{"compound": "Ti4CoCu3", "space_group": "P4mm", "system": "silver atom occupying a copper lattice site (next to 2 Co, 6 Cu and 6 Ti), 1 in 12", "method": "PBEsol", "substitution energy [eV]": 0.42}
{"compound": "PuBr3", "space_group": "Cmcm", "method": "rVV10", "lattice constant a [angstrom]": 4.073, "b [angstrom]": 12.79, "cell parameter along the c axis [angstrom]": 9.215, "volumetric mass density [g/cm³]": 6.691, "average nearest-neighbour interatomic distance [angstrom]": 2.979, "average interlayer distance d [angstrom]": 6.398, "measured": "density = 6.69 g/cm³ (orthorhombic, 293 K)"}
{"compound": "Mg2ZnO3", "space_group": "Cmc21", "system": "(100) surface, 14.7 Å film", "method": "HSE06", "theoretical Eg [eV]": 4.14}
{"compound": "PtS", "space_group": "P4_2/m", "method": "WC", "theoretical E_gap (HOMO-LUMO) [eV]": 0.122}
{"compound": "La3CrAlS7", "space_group": "P63", "system": "Se substituting for S (site 1 of 3), 1 in 14", "method": "HSE06", "remark": "doubtful: it includes the strain energy of another functional's geometry", "substitution energy [eV]": 0.41}
{"compound": "CuGa5O8", "space_group": "F-43m", "system": "nitrogen atom occupying an oxygen lattice site (next to 4 Ga), 1 in 16", "method": "HISS", "D(E) averaged from about 0.4 eV below to about 0.4 eV above EF [states/eV per atom]": 0.001, "M_tot per cell [Bohr magnetons]": 1, "maximum local spin moment [Bohr magnetons]": 0.819}
{"compound": "MgY3Co8", "space_group": "R3m", "method": "LDA", "D(E) averaged from about 0.4 eV below to about 0.4 eV above EF [states/eV per atom]": 1.374, "electron spin polarization in an energy window around EF [%]": -40.07, "maximum local spin moment [Bohr magnetons]": 0.830}
{"compound": "AuAl", "space_group": "P6_3/mcm", "system": "(0001) facet, 4.8 Å film", "method": "HSE06", "theoretical Eg [eV]": 0.00, "measured": "bulk AuAl (monoclinic B31, P21/m): band gap = 0 eV (metallic, no gap)"}
{"compound": "CuSn2SeS3", "space_group": "R-3m", "system": "neutral Sn-on-S antisite, 28-atom cell, from the pure elements", "method": "HSE06", "remark": "doubtful: it includes the strain energy of another functional's geometry", "defect formation energy [eV]": 1.13}
{"compound": "RbTlI2", "space_group": "R-3m", "system": "(10-10) facet, 7.2 Å film", "method": "HSE06", "theoretical lowest direct bandgap [eV]": 3.328}
{"compound": "Mg2SiO4", "space_group": "P-3m1", "method": "vdW-DF", "theoretical max. energy gap near EF [eV]": 5.139, "theoretical E_gap (HOMO-LUMO) [eV]": 5.139, "measured": "Mg2SiO4 (forsterite, Pnma): band gap = 8.7 eV (300 K, normal-incidence specular reflectance)"}
{"compound": "TiVSn2S8", "space_group": "P2/m", "system": "2D slab, 2 layers", "method": "HSE06+D3(BJ)", "remark": "doubtful", "theoretical Eg [eV]": 0.92}
{"compound": "SrZnGa", "space_group": "P63/mmc", "system": "Ag substituting for Zn, 1 in 8", "method": "PBEsol", "D(E) averaged from about 0.4 eV below to about 0.4 eV above EF [states/eV per atom]": 0.655}
{"compound": "La3Ag5Zn6", "space_group": "C2/m", "system": "neutral carbon interstitial defect, 28-atom cell, from the pure elements", "method": "SevenNet-0 (machine-learned potential)", "defect formation energy [eV]": 2.01}
{"compound": "GeSi6C", "space_group": "R3m", "system": "(11-20) facet, 5.5 Å film", "method": "r2SCAN+SOC", "remark": "doubtful", "D(E) averaged from about 0.2 eV below to about 0.2 eV above EF [states/eV per atom]": 0.247}
{"compound": "MgAg2Ga5", "space_group": "Pbam", "system": "Zn substituting for Ga (site 2 of 3), 1 in 20", "method": "r2SCAN", "D(E) averaged from about 0.4 eV below to about 0.4 eV above EF [states/eV per atom]": 0.300}